Calculated properties

We ran HSE06 hybrid DFT on ordered GeS₀.₂Se₀.₆Te₀.₂ [R3m, no. 160] (R3m order with 7% unlike pairs) (remark: doubtful: it includes the strain energy of another functional's geometry) and found that its E_rel (reference: R3m ordering, 29% unlike pairs) is 0.397 meV/atom.